Simulation summary

compound & space group & case & theory & DOS near E$_F$ (about ±0.4 eV) [states/eV per atom] \\
\hline
TaTi2C2Si & P-3m1 & neutral Ti-on-Si antisite, 48-atom cell & EV93 & 0.343 \\